Simulation summary

1. baddeleyite-type HfO₂, fluorine-lutetium pair (FO–LuHf), charge -1, spin 1/2, on the O site with 3 Hf at a mean 2.08 Å, about C1 symmetry, nucleus: Hf with 7 O at 2.04 to 2.24 Å, 3.53 Å from the atom with the most spin: DD-PBE0 on HSE06 geometries net spin within the atom's Voronoi cell 0.010 electrons